Computed values

CsCl-type caesium hydride (space group Pm-3m) by r²SCAN → electron mass in the lightest direction 0.55 mₑ, electron mass in the heaviest direction 0.55 mₑ, density-of-states mass of the electrons 1.25 mₑ, electrons' distance to the next band at their edge 0.00 eV, electrons' least distance to the next band, among the states near their edge 0.00 eV, hole mass in the lightest direction 0.58 mₑ
SnAsI (space group Pnma) by r²SCAN → electron mass in the lightest direction 0.24 mₑ, electron mass in the heaviest direction 0.61 mₑ, density-of-states mass of the electrons 0.35 mₑ, electrons' distance to the next band at their edge 0.44 eV, electrons' least distance to the next band, among the states near their edge 0.12 eV, distance from the electrons' edge to the other spin's 0.00 eV
AlTcGe (space group C2/m) by r²SCAN → electron mass in the lightest direction 0.41 mₑ, electron mass in the heaviest direction 0.83 mₑ, density-of-states mass of the electrons 0.82 mₑ, electrons' distance to the next band at their edge 1.03 eV, electrons' least distance to the next band, among the states near their edge 0.71 eV, hole mass in the lightest direction 0.38 mₑ
CaGeN2 (space group I-42d) by a calculation of effective masses (r2SCAN on LDA's structure, without spin-orbit coupling) → electron mass in the lightest direction 0.31 mₑ, electron mass in the heaviest direction 0.37 mₑ, density-of-states mass of the electrons 0.34 mₑ, electrons' distance to the next band at their edge 1.02 eV, electrons' least distance to the next band, among the states near their edge 0.91 eV, mean hole mass 0.96 mₑ